Computed values

[HSE06] interstitial hydrogen near the SiO2/Si(110) heterointerface, 3.0 Å into the amorphous SiO2 from interface 2, bonded to 1 O at charge +1, bonded to 1 Si at charge -1 (remark: one site in one model; a metastable level; its rebonding leaves an atom further out short of a bond; the H stays a proton, with its electrons on the stack's own atoms; its depth differs with its charge; this method missed its lab check): 0/-1 CTL with respect to the VBM of Si = 1.11 eV, separation of the Si conduction-band bottom from the 0/-1 charge-state transition level, E_CBM − ε = 0.02 eV, trap energy ET − EV for the 0/-1 transition, with respect to the a-SiO2 valence band = 4.70 eV, (0/-1) charge transition level below the CBM of amorphous SiO2 = 2.77 eV
[HSE06] a Si vacancy near the interface of Si4O5N2 on Si(001), 3.3 Å into the Si from interface 2, at a site bonded to 4 Si (remark: one site in one model; includes a wider rearrangement of the stack; the carrier is trapped on other atoms nearby; its rebonding leaves an atom further out short of a bond; not converged with the cell's size; a broken-symmetry spin state; this method missed its lab check): +1/0 CTL with respect to the VBM of Si = 0.33 eV, separation of the Si conduction-band bottom from the +1/0 charge-state transition level, E_CBM − ε = 0.79 eV, trap energy ET − EV for the +1/0 transition, with respect to the a-Si4O5N2 valence band = 2.53 eV, (+1/0) charge transition level below the CBM of amorphous Si4O5N2 = 3.47 eV, 0/-2 CTL with respect to the VBM of Si = 1.12 eV, separation of the Si conduction-band bottom from the 0/-2 charge-state transition level, E_CBM − ε = 0.00 eV
[r2SCAN] Si-site vacancy close to the interface of a HfO2/SiO2 bilayer on Si(110), 4.4 Å into the Si from interface 4, the lower (110) face of Si against SiO2, at a site bonded to 4 Si (remark: one site in one model; a nearby site is lower; a lower state of another sort isn't counted; a broken-symmetry spin state; the same calculation in HSE06 missed its lab check): 0/-1 CTL with respect to the VBM of Si = 0.49 eV